First-principles data

With PET-OMAD-S (machine-learned potential), we obtain for a sheet of WMoS4 (+1.5% biaxial strain in its plane) an energy relative to the unstrained cell of 6.851 meV/atom and a mean in-plane stress, positive in tension of 2.491 N/m.

Calculations on BiFeI (Pmn21) (uniaxial [001] strain of -0.75%) with DFT-PBEsol yield a net magnetic moment of 0.5 μB per atom.

Calculations on AgW (Cmme) with DFT-PBEsol yield a volume of 16 Å³ per atom.

Calculations on hexagonal caesium cadmium bromide (strained +3.6% in shear between [11-20] and [1-100]) with CHGNet 0.3.0 (machine-learned potential) yield an energy relative to the unstrained cell of 0.526 meV/atom and a shear stress of 0.136 GPa.

Calculations on Nb2Ru3 (R-3m) with DFT-PBE yield a density of 10.48 g/cm³, a mean distance to the nearest neighbour of 2.751 Å, a lattice constant a of 2.807 Å, a lattice constant c of 34.08 Å and a mean distance from the Nb site to its 12 nearest neighbours of 2.812 Å.

With DFT-r2SCAN, we obtain for CoFeMnNi5 (Pmm2) a net magnetic moment of 1.4 μB per atom.

Calculations on AsCaIMg (Pmm2) with PET-OMat-S+D3(BJ) (machine-learned potential) (remark: without LO-TO splitting) yield a highest zone-center phonon frequency of 341 cm⁻¹.

Calculations on Bi2FeAlO6 (R3) (+2.4% biaxial strain in the (11-20) plane) with DFT-PBE (remark: doubtful) yield a mean electron effective mass of 5.35 electron masses.

With rSCAN, we obtain for HfS8TiZr2 (C2/m) a theoretical smallest direct gap of 0.395 eV.

Calculations on a sheet of SSeZr with WC yield a mean electron effective mass of 0.40 electron masses.

With HSE06@PBE, we obtain for GeO8Sn3 (C2/m) (+4.5% equibiaxial strain in (010)) a theoretical band gap of 2.4 eV.

With DFT-PBE, we obtain for GeN4SnZn2 (Pc) (under biaxial strain of -1.5% in the (010) plane, other dimensions fixed) a hole mass (harmonic mean over directions) of 0.309 m_e, an energy relative to the unstrained cell of 6.690 meV/atom and a mean in-plane stress, positive in tension of -5.528 GPa.

Calculations on Ge2O8SiZr (Cmmm) with DFT-PBEsol yield a volume of 10 Å³ per atom.

Calculations on tetragonal strontium dicarbide (I4/mmm) (uniaxial [110] strain of -3%) with DFT-r2SCAN yield a lowest optical phonon at the zone centre (negative if imaginary) of 183.6 cm⁻¹.

With DFT-PBE, we obtain for Ni2Pd (I4/mmm) (spin-paired calculation) a volume of 12 Å³ per atom.

With DFT-PBE, we obtain for CuAu-ordered Ga2PAs (P-4m2) a shear modulus (Hill average) of 45.93 GPa, a Young's modulus (Hill average) of 112.7 GPa, an elastic constant C11 of 138.1 GPa, an elastic constant C12 of 21.19 GPa and an elastic constant C13 of 46.67 GPa.

With SCAN, we obtain for BaSiSb2 (P3m1) (on the lattice of EuSiSb2) a density of states within about 0.2 eV of the Fermi level of 0.798 states/eV per atom and a mean Fermi velocity of 3.419 10⁵ m/s.

With DFT (LDA), we obtain for Tl2OsBr6 (Fm-3m) (on the lattice of K2OsBr6) a density of states within about 0.2 eV of the Fermi level of 0.617 states/eV per atom, a spin polarisation near the Fermi level of -46.04 % and a largest spin moment on one atom of 1.248 μB.

Calculations on WMo (Ama2) (+3.6% biaxial strain in the (010) plane, other dimensions held) with DFT-PBEsol yield a density of states within about 0.2 eV of the Fermi level of 0.515 states/eV per atom, an energy relative to the unstrained cell of 76.57 meV/atom and a mean in-plane stress, positive in tension of 20.16 GPa.

With DFT-r2SCAN, we obtain for a sheet of WTe2 a mean in-plane Young's modulus of the sheet of 92.09 N/m.

Calculations on tetragonal lanthanum oxyfluoride with DFT-PBEsol yield a density of 6.208 g/cm³, a mean distance to the nearest neighbour of 2.363 Å, a lattice constant a of 3.947 Å, a lattice constant c of 5.971 Å and a mean distance from the F site to its 13 nearest neighbours of 2.994 Å. Experiment gives LaOF (P4/nmm) a = 4.091, c = 5.852 Å (γ, tetragonal, stabilised by excess fluoride). Experiment gives LaOF (CaF2 type, Fm-3m) a density of 6 g/cm³ (X-ray density from lattice constants, X-ray diffraction).

Calculations on Hg2STe (P63mc) with PET-OMat-S (machine-learned potential) yield a volume of 32 Å³ per atom.

With r²SCAN+D3(BJ), we obtain for Ga5In3S2Se6 (P3m1) a theoretical band gap of 1.2 eV.

Calculations on Ge2BiSb3Te8 (Pm) with DFT-PBEsol yield a volume of 29 Å³ per atom.